First-principles data

Formula	Functional	Remark	Shortest O–Ti bond length between adsorbate and surface [Å]	Length of the O–H bond in the adsorbed state [Å]
Si/Ti-terminated Ti5Si3(0001) with adsorbed H2O	rev-vdW-DF2	the program warned about an electronic state	2.19	0.98